Q: What does transition-state theory on r²SCAN+rVV10 give for the reaction MoCl5 → MoCl5* (between the inhibitors) at a full inhibitor layer of acetylacetone (enol) (bound by Hacac → C5H7O2* + ½ H2; 2.5 per nm²) on clean ruthenium (0001) surface (1.57 nm² cell, gas at 10 Pa) (remark: not checked against measurements; from a constrained structure, not a true saddle; the adsorbed precursor is ionized, so this holds only at about one per cell; the inhibitors move aside, over an unknown barrier; the top may be a constrained point on the way into the layer; with estimated vibrations)?
A: The log10 of the net rate per site in s⁻¹, ignoring competing reactions (250 °C) is 4.1, the log10 of the net rate per site in s⁻¹, ignoring competing reactions (400 °C) is 4.1 and the log10 of the net rate per site in s⁻¹, ignoring competing reactions (550 °C) is 4.0.

Task: estimate the ωB97M-V//ωB97X-D3(BJ) result for gaseous WSF⁻ (anion of: fluorosulfidotungsten) (remark: a ground state's spin is unsure).
Answer: ground-state spin multiplicity 3

Q: What does DFT-r2SCAN give for ZrO2:(Al,Ta) in the polar Pca2₁ phase, on 6.25% and 6.25% of cation sites respectively ((001) film at 0% biaxial strain, one quasi-random Zr28Al2Ta2O64 cell, single domain, axis 1 the long one and 3 along the polarization as counted from fluorite) (remark: not checked against measurements)?
A: The piezoelectric constant e33 is -1.73 C/m², the piezoelectric constant e31 is -2.94 C/m², the piezoelectric constant e32 is -2.28 C/m², the piezoelectric constant e15 is -0.47 C/m² and the piezoelectric constant e24 is 0.83 C/m².

Q: What does RPBE//rev-vdW-DF2 give for *CH2CHCH → *CHCHCH + *H on CoSi2(111) (Si-terminated)?
A: The activation barrier from the adsorbed reactant is 0.56 eV.

Task: estimate the DFT-PBEsol result for WSi2 (I4/mmm) (C11b structure, in shear on (001) along [100], other stresses relaxed).
Answer: true shear stress (at 1.4% shear strain) 2.96 GPa, true shear stress (at 3.5% shear strain) 7.38 GPa, true shear stress (at 7% shear strain) 14.3 GPa, true shear stress (at 10.5% shear strain) 20.8 GPa, true shear stress (at 14% shear strain) 26.8 GPa and true shear stress (at 17.5% shear strain) 32.0 GPa

Q: What does DFT-r2SCAN give for Mo on Zr's site in monoclinic ZrO2 (P21/c) (charge +2)?
A: The Bader charge of Zr (mean over 4 atoms 3.5 Å from the defect's centre) is 2.67 e, the Bader charge of Zr (mean over 2 atoms 3.6 Å from the defect's centre) is 2.67 e, the Bader charge of O (one atom 3.7 Å from the defect's centre) is -1.29 e, the Bader charge of Zr (one atom 4.0 Å from the defect's centre) is 2.67 e and the Bader charge of O (one atom 4.4 Å from the defect's centre) is -1.35 e.

Q: What does HSE06 (partly with r²SCAN force constants) + T-matrix and Boltzmann transport give for B on As's site in zinc-blende AlAs (F-43m) (charge -2, no free-carrier scattering, 1e20 defects/cm³) (remark: the same calculation in r2SCAN missed its lab check on dopants that give free carriers; the defect's scattering is probably a little low)?
A: The mean phonon-defect scattering rate from the force-constant change alone (0.5 THz) is 0.0033 ns⁻¹, the mean phonon-defect scattering rate from the force-constant change alone (1 THz) is 0.071 ns⁻¹, the mean phonon-defect scattering rate from the force-constant change alone (1.5 THz) is 0.38 ns⁻¹, the mean phonon-defect scattering rate from the force-constant change alone (2 THz) is 1.4 ns⁻¹, the mean phonon-defect scattering rate from the force-constant change alone (3 THz) is 23 ns⁻¹ and the mean phonon-defect scattering rate from the force-constant change alone (4 THz) is 24 ns⁻¹.

Task: estimate the DFT-r2SCAN result for an excess Ru atom in non-crystalline Zr2Al2O7 (charge +2, Fermi level at mid-gap, mean over cells' lowest sites) (remark: not checked against measurements; a learned potential made the glass; the glass settled further in some cells).
Answer: solution energy (against bulk Ru) 2.57 eV and solution energy (against a free Ru atom) -3.71 eV

Task: estimate the DFT-r2SCAN result for interstitial nitrogen in the Σ9 (221)[1-10] symmetrical tilt boundary of CsCl-structured RuAl (1.25 solute atoms per nm²) (remark: not checked against measurements).
Answer: segregation energy from the same sort of site in bulk RuAl (negative if bound) (most stable site) -0.64 eV

Q: What does DFT-HSE06 give for Se vacancy in freestanding monolayer 1T-SnSe2 (remark: not checked against measurements)?
A: The formation energy when neutral (from solid Se) is 1.42 eV, the formation energy when neutral (Sn-rich) is 0.81 eV and the formation energy when neutral (Se-rich) is 1.42 eV.

Task: estimate the r²SCAN+rVV10 result for a surface O atom (bonded to 4 Cu; 1.1 Å below the surface's top heavy atom; one of 4 alike) of bare Cu2O(111) (remark: another termination may be more stable; the surface is metastable, as it has a lower form).
Answer: shortest bond length O-Cu 1.83 Å and longest bond length O-Cu 1.87 Å

Q: What does r²SCAN+rVV10 give for a free-standing (100) film of 6 cation layers cut from polar orthorhombic (Pca21) Hf0.5Zr0.5O2 (polar axis c, Hf and Zr in alternate planes, with 1 × (O replaced by 2 F) on each face per 26 Å² cell) (remark: not checked against measurements; the k-mesh can miss a band edge)?
A: The ionisation energy (polarization's positive face) is 8.09 eV, the ionisation energy (polarization's negative face) is 8.29 eV, the electron affinity (polarization's positive face) is 3.57 eV, the electron affinity (polarization's negative face) is 3.76 eV and the computed band gap (counting any surface states) is 4.52 eV.

Task: estimate the r²SCAN+rVV10//rev-vdW-DF2 result for O-O bond scission in adsorbed O2 to give 2 O* on Pt(111) (remark: not checked against measurements).
Answer: reaction energy (each species adsorbed separately) -2.08 eV

Q: What does DFT-r2SCAN give for a Ga atom (bonded to 5 O; to 4 O without the defect; 3.75 Å from the defect) at an O vacancy (charge +2; the missing O was bonded to 2 In and 1 Ga; nearest metals In at 2.2 Å, Ga at 2.9 Å, Zn at 3.2 Å, In at 3.4 Å and Ga at 3.8 Å) in amorphous In-Ga-Zn oxide (In:Ga:Zn = 2:1:1) (remark: not checked against measurements; a learned potential made the glass; without the cell's charged background, about 0.2 eV higher per unit of positive charge; with the core hole its sign may differ)?
A: The initial-state Ga 1s binding-energy shift (relative to its element's mean in the defect-free film) is -0.11 eV and the initial-state Ga 1s binding-energy shift (relative to the same atom without the defect) is 0.01 eV.

Q: What does r²SCAN-D4//ωB97X-D3(BJ) give for the gas-phase dissociative ionization e⁻ + RhCl(CO)3 → Rh(CO)3⁺ + Cl + 2 e⁻ (remark: not checked against measurements)?
A: The thermochemical threshold energy at 0 K is 11.37 eV.

Task: estimate the RPBE//r²SCAN+rVV10 result for the removal of one surface atom as SiF(g) on Si(100) slab with F surface coverage of 6.8 atoms per square nanometre, built from the bare p(2×2) surface with buckled dimers (1.18 nm² cell) (remark: not checked against measurements; an upper bound).
Answer: removal energy (at the easiest site found, with any ligands taken from the surface) 5.13 eV